{"formula": "W on Ru's site in amorphous Ru50Ta50", "case": "mean over sites", "xc": "PBEsol on r2SCAN geometries", "remark": "the same calculation in r2SCAN missed its lab check; a learned potential made the glass; only 1 site gave a value; sites were chosen for an easy hop of the host's atom", "activation energy offset from ruthenium self-diffusion by vacancy hopping (migration energy difference minus vacancy binding energy) [eV]": -0.07}
{"formula": "single tantalum adatom on iridium (111) subjected to 3% in-plane biaxial compression", "xc": "r2SCAN+rVV10", "remark": "this method missed its lab check on metal adatoms", "energy of adsorption from the free atom (negative for stable adsorption) [eV]": -7.877}
{"formula": "HfF4(100) with a single HfF4 unit added", "case": "reaction Hf(OCH3)* + F* + CH3OH(g) → Hf(OCH3)2* + HF(g) at the added Hf atom (originally bonded to 6 F), 1.52 nm² cell", "xc": "ωB97M-V//r2SCAN+rVV10", "remark": "not checked against measurements", "reaction energy of ligand uptake [eV]": 0.02}
{"formula": "clean Cu(111)", "case": "C atom (bonded to 3 H and C; 3.5 Å above the adsorbate-free surface's top heavy atom; one of 3 alike) of intact adsorbed Si(OEt)4, coverage 0.67 per nm²", "xc": "PBEsol ΔSCF on r2SCAN+rVV10 geometries", "remark": "not checked against measurements", "core-level C 1s binding-energy shift (relative to C bonded to 3 H and C in gaseous Si(OEt)4, after adding the adsorbate-free surface's work function) [eV]": -0.49}
{"formula": "SiO2/4H-SiC(11-20)", "case": "Si atom (bonded to 2 O at 1.64 to 1.77 Å and 2 C at 1.86 to 1.88 Å; 3.2 Å from the defect's centre; 0.7 Å into the 4H-SiC from the interface) at a Si vacancy (charge +2; 0.7 Å into the 4H-SiC from the interface) in a stack", "xc": "r2SCAN ΔSCF on HSE06 geometries", "remark": "atoms' shifts narrowly missed their lab check; one small model of the interface; includes a wider rearrangement of the stack; atoms move off their sites; the frozen core made Si's shifts 12% too large in test molecules", "Si 2p core-level shift (CLS) referenced to the same atom in the defect-free cell [eV]": 2.10}
{"formula": "isolated slab with 8 metal-atom layers built from bulk antipolar Pbca Hf0.5Zr0.5O2 in the (201) orientation", "case": "indexed on a 10.0 × 5.2 × 5.1 Å cell, Hf and Zr in alternate planes, with 3 H2O taken up on each face per 75 Å² cell", "xc": "r2SCAN+rVV10", "remark": "not checked against measurements; sensitive to the arrangement of H", "mean bond distance from O to its 3 nearest-neighbor cations at the surface where the vacuum level is lower [angstrom]": 2.10, "average Bader charge of 3-fold cation-coordinated oxygen at the lower-vacuum-level surface [e]": -1.30, "mean bond length of OH with 1 nearest-neighbour cation at the face of lower vacuum energy [angstrom]": 1.98, "mean QTAIM charge of OH bonded to 1 cation at the surface with the lower vacuum energy level [e]": -0.65, "mean bond length of OH with 2 nearest-neighbour cations at the face of lower vacuum energy [angstrom]": 2.19, "mean net charge per OH from Bader analysis (bound to 2 cations, lower-vacuum-level face) [e]": -0.70}
{"formula": "OH-terminated a-SiO2 with 5.5 HF/nm² adsorbed (rearranged structure)", "case": "removal of one surface atom as H2O(g), 1.45 nm² cell", "xc": "RPBE//r2SCAN+rVV10", "remark": "not checked against measurements; a rebuilt layer, which a real surface needn't reach; an upper bound; one patch of a glass that a learned potential made", "lowest removal energy found among the sites, with any ligands supplied by the surface [eV]": 0.17}
{"formula": "amorphous GeSe2", "case": "reaction Ge-Se + HCl → Ge-Cl + H-Se of one molecule with one Ge-Se bond, at one 2.5 Å bond picked for a low transition state, with the attacked Ge bonded to 3 Se, and the leaving Se to 2 Ge at an angle of 93° to the bond, with the molecule beside it, before it reacts", "xc": "r2SCAN+rVV10", "remark": "a learned potential made the glass", "distance of the departing selenium atom from the attacked germanium atom [angstrom]": 2.51, "distance of the molecule's chlorine atom from the attacked germanium atom [angstrom]": 7.86, "Cl–H distance (Cl from the molecule, H the transferred atom) [angstrom]": 1.29, "distance between the leaving Se and the transferred H [angstrom]": 5.74}
{"formula": "C", "sg": "Fd-3m", "case": "O on C's site at the perfect 60° dislocation, Burgers vector 1/2⟨110⟩, line along ⟨110⟩, glide plane (111), core structure: glide set, with a 5/7 ring and its core atoms paired along the line, one defect per 10.1 Å of line", "xc": "HSE06 on r2SCAN geometries", "remark": "not checked against measurements", "charge transition level ε(0/-1) in the bulk, relative to the VBM [eV]": 4.11, "charge transition level ε(-1/-2) in the bulk, relative to the VBM [eV]": 5.13}
{"formula": "layered hexagonal GaN co-doped with 16.7 cat% Ca and 16.7 cat% Zr, held flat", "case": "clamped to the wurtzite phase's (0001) plane at +2% biaxial strain, one quasi-random Ga32Ca8Zr8N48 cell", "xc": "r2SCAN+rVV10", "average Bader charge of Ga [e]": 1.65, "average Bader charge of Ca [e]": 1.42, "average Bader charge of Zr [e]": 2.30, "average Bader charge of N [e]": -1.72}
{"formula": "clean Ag(111)", "case": "ordered monolayer of the phosphonic acid C11H23O3P (R-PO(OH)2 → RPO3H* + ½ H2, R = undec-10-enyl), 3.97 molecules per nm², 2 per cell", "xc": "r2SCAN+rVV10 on rev-vdW-DF2 geometries", "remark": "this kind of calculation missed its lab check; such changes were mostly too negative", "work function shift relative to the uncoated surface [eV]": -0.17}
{"formula": "H2O2-mediated cleavage of the Si-N bond of the silicon nitride cluster model Si(NH2)3-N(SiH3)2 in water, the O-O bond of H2O2 staying intact", "case": "3 further explicit waters, etchant at 1 mol/L, associative path", "xc": "ωB97M-V/C-PCM//B3LYP-D4", "remark": "this method missed its lab check", "complexation free energy at 25 °C (reactant complex minus separated reactants) [kJ/mol]": 17.9, "Gibbs free energy of the first transition state (Si-O bond formation) relative to the separated reactants at 25 °C [kJ/mol]": 58.2, "Gibbs free energy of the first intermediate (adduct) relative to the separated reactants at 25 °C [kJ/mol]": 1.6, "Gibbs energy ΔG of transition state 2 (transfer of hydrogen) relative to the infinitely separated reactants at 25 °C [kJ/mol]": 23.7, "G_rel of intermediate 2 (adduct, 25 °C, reference: reactants at infinite separation) [kJ/mol]": 13.3, "Gibbs free energy change from the separate reactants to transition state 3 (forming the Si–O bond and transferring H) at 25 °C [kJ/mol]": 51.8}
{"formula": "initially bare MgO(100) after replacing 8.5 O per nm² with S", "case": "1.41 nm² cell", "xc": "r2SCAN+rVV10", "remark": "a rebuilt layer, which a real surface needn't reach", "mean Bader charge on the unmodified surface, lifted Mg bonded to 4 added S [e]": 1.74, "mean q_Bader(Mg) after modification, lifted surface Mg bonded to 4 added S atoms [e]": 1.67}
{"formula": "amorphous GaZnO_x (Ga/Zn = 5/1)", "case": "O atom (bonded to 2 Ga and 1 Zn at 1.85 to 2.05 Å), defect-free, quenched sample 6", "xc": "r2SCAN meta-GGA", "remark": "such values missed their lab check; a learned potential made the glass", "electric quadrupole coupling constant C_Q of the O-17 nucleus [MHz]": 5.10, "EFG asymmetry parameter η": 0.89}
{"formula": "reaction Cu(P(CH3)3)(Cp)* → Cu(P(CH3)3)* + (Cp)* on Al-terminated θ-CuAl2(001) precovered with 2.7 CH3CH(CH2)CH3 per nm²", "case": "1.83 nm² cell", "xc": "harmonic transition-state theory on RPBE//rev-vdW-DF2", "remark": "the surface itself rearranges; a bond is so stretched that an adsorbate may be little more than its pieces; the layer rearranges into a higher form than its reference, and a lower one may exist; the saddle has no imaginary mode on a rigid slab; the search may have missed a lower arrangement of the layer; may be too fast, as any rise to the separated fragments isn't counted; the reactant is unbound in this method, so this means little", "log10 of the rate constant of the forward reaction in s⁻¹ at 200 °C": 10.5, "log10 of the rate constant of the forward reaction in s⁻¹ at 300 °C": 10.8, "log10 of the rate constant of the forward reaction in s⁻¹ at 400 °C": 11.1}
{"formula": "alpha-quartz GeO2", "case": "Si–Si defect pair (Si_Ge–Si_Ge), charge 0, C1 symmetry, local vibrational mode: the 13th highest of 16, in a phonon gap", "xc": "r2SCAN meta-GGA", "kinetic energy distribution (KED) fraction for one of the two Si atoms in the defect": 0.05, "proportion of the mode's vibrational kinetic energy localized on one O neighbor 1.63 Å from the Si of the defect (4th highest of 4 such neighbors)": 0.03}